Computed values

Calculations on the recoil ejection of HfBr from the surface of hydroxylated monoclinic HfO2(001), with 7.6 bridging OH per nm², then modified (OH replaced by Br: 0.9 per nm²) (kick along the outward normal to the group HfBr as a whole, which has 6 Hf-O bonds to the surface and whose Hf lies 2.44 Å below the highest atom, 1.06 nm² cell at 0 K) with r²SCAN (remark: not checked against measurements) yield an energy cost of removing a neutral HfBr group with both fragment and surface held rigid of 21.83 eV.

Calculations on the recoil ejection of H from the surface of siloxane-reconstructed bare α-quartz SiO2(0001) after addition of HCl at 7.0 nm⁻² (kick along the outward normal to the H atom and not to its ligands, which has 1 H-Cl bond to the surface or its ligands and lies 0.05 Å below the highest atom, 1.44 nm² cell at 0 K) with PBEsol on r2SCAN geometries (remark: not checked against measurements) yield an energy to remove a neutral H atom to infinity without relaxation of 4.80 eV.

With r2SCAN+rVV10 on r2SCAN geometries, we obtain for the recoil ejection of Si from the surface of adsorbate-free Si0.5Ge0.5(100) with p(2×2) dimer buckling (kick along the outward normal to the Si atom, which has 3 Si-Ge and 1 Si-Si bonds to the surface and lies 1.55 Å below the highest atom, 1.22 nm² cell at 0 K) (remark: not checked against measurements) an energy to remove a neutral Si atom to infinity without relaxation of 7.58 eV.

With HSE06 on r2SCAN geometries, we obtain for the recoil ejection of SiCl from the surface of H-terminated Si(100)-(2×1) (initially one H per dimer atom) with 1.7 H atoms per nm² replaced by Cl (kick along the outward normal to the group SiCl as a whole, which has 3 Si-Si bonds to the surface and whose Si lies 1.95 Å below the highest atom, 1.18 nm² cell at 0 K) (remark: the same calculation in r2SCAN missed its lab check on differences between elements' cohesive energies) an energy cost of removing a neutral SiCl group with both fragment and surface held rigid of 6.37 eV.